{"compound": "Ba2TiO4 (dibarium titanate)", "space_group": "I4/mmm, No. 139", "system": "at the lattice parameters of Ba2HfO4", "method": "optB88-vdW", "compression modulus [GPa]": 68}
{"compound": "La2Rh2Cd", "space_group": "P4/mbm, No. 127", "method": "PBEsol", "atomic volume [Å³/atom]": 22}
{"compound": "GeSb2Se2Te2", "system": "freestanding sheet", "method": "HSE06@PBE", "theoretical energy gap [eV]": 1.0}
{"compound": "RuCuAl4", "space_group": "P4/mmm, No. 123", "system": "(001)-plane biaxial strain: +1%", "method": "PBEsol", "atomic volume [Å³/atom]": 17}